Simulation summary

Q: What does r2SCAN+rVV10 give for CrCl2F4 [C2/m]?
A: The L* value is 49, the CIELAB a* (+ red, − green) is 24, the b* value is 11 and the CIELAB chroma C* is 27.

Q: What does DFT (r2SCAN) give for HfPd14In [P4/mmm]?
A: The Im ε_inter at ħω = 3 eV is 13 and the Im ε_inter at ħω = 5 eV is 6.0.